Calculated properties

Calculations on HgZn4STe4 (space group R3m) (+1% uniaxial strain along [1-100], other dimensions held) with PET-MAD-S 1.6 (machine-learned potential) (remark: without LO-TO splitting) yield a maximum zone-center phonon frequency (no LO-TO splitting) of 293 cm-1. With PBEsol+DMFT, we obtain for Heusler MnPd2Sn a largest long-lived d-shell local moment in the paramagnetic state of 3.947 μ_B and an instantaneous d-shell moment (maximum over sites) of 4.027 μ_B. With r2SCAN, we obtain for TaNb2W2Mo (space group Cmmm, orthorhombic) a lattice parameter a of 3.219 Å, a cell length b of 4.597 Å, a lattice constant c of 13.57 Å, a theoretical density of 13.74 g/cm³ and an average distance from each atom to its closest neighbor of 2.770 Å. Calculations on MnFeB2 (space group Amm2, orthorhombic) (biaxially strained by +4.5% in the (001) plane, cell otherwise fixed) with HSE06 yield a DOS near E_F (about ±0.2 eV) of 0.274 states/eV per atom, a spin polarization ratio near the Fermi energy of -9.93 %, a maximum atom-resolved spin moment of 3.317 μ_B, an E_strain of 45.97 meV per atom and a mean in-plane stress (negative in compression) of 16.71 GPa. Calculations on wolframite-type ScTaO4 (+2% uniaxial deformation along [100], cell otherwise fixed) with PBEsol yield a calculated minimum vertical band gap of 4.042 eV. Calculations on WRh (space group P4/mmm) with PBEsol yield a volume per atom of 14.5 Å3/atom. With LDA, we obtain for CsAcS2 (space group P63/mmc, hexagonal) a Debye temperature from elastic wave velocities of 201.2 K. With r2SCAN+D3(BJ), we obtain for SeTe2 (space group P1, triclinic) ((001) biaxial strain, ε = +0.5%) a volume per atom of 32.0 Å3/atom. Calculations on RbKAuBi (space group P21/m, monoclinic) with PET-OMAD-S (machine-learned potential) (remark: without LO-TO splitting) yield a maximum zone-center phonon frequency (no LO-TO splitting) of 153 cm-1. Calculations on zincblende CdTe (space group F-43m, cubic) (at 3 gigapascals) with TASK yield a calculated minimum vertical band gap of 2.114 eV. When CdTe (β, F-43m) at ambient pressure is measured, the band gap is 1.44 eV (300 K). With LDA, we obtain for Sn2CuIn (space group P4/mmm, tetragonal) (remark: without LO-TO splitting) a maximum zone-center phonon frequency (no LO-TO splitting) of 138 cm-1. Calculations on Ruddlesden-Popper Ba2SnO4 (space group I4/mmm, tetragonal) (shear strain of +4.5% between the [001] and [100] directions) with PBEsol yield a calculated bandgap energy of 2.79 eV. With rMS-RPBEl, we obtain for NbW4VC6 (space group P-6m2, hexagonal) (remark: doubtful: it includes the strain energy of another functional's geometry) an E_form of -0.13 eV atom⁻¹. With PBEsol, we obtain for Nb5Ru (space group P4/mmm, tetragonal) (+1.6% uniaxial deformation along [100], cell otherwise fixed) a calculated bandgap energy of 0.00 eV. Calculations on PbSbO2Br (space group Cmcm) with r2SCAN yield a static relative permittivity of 26.7. With rVV10, we obtain for TiSnPt2Se8 (space group P2/m) an E_form of -0.48 eV atom⁻¹.